{"formula": "glassy InGaZnO4", "case": "O atom (bonded to 1 In, 1 Ga and 2 Zn; 2.91 Å from the defect) at an O vacancy holding two H (charge 0; as two H on metals; the missing O was bonded to 3 In and 1 Zn; nearest metals In at 1.8 Å, Zn at 2.0 Å, In at 2.2 Å, In at 2.6 Å and Ga at 3.5 Å)", "xc": "HSE06 on r²SCAN geometries", "remark": "such values missed their lab check; a learned potential made the glass; includes a lasting rearrangement of the glass", "oxygen-17 quadrupolar coupling C_Q [MHz]": 3.83}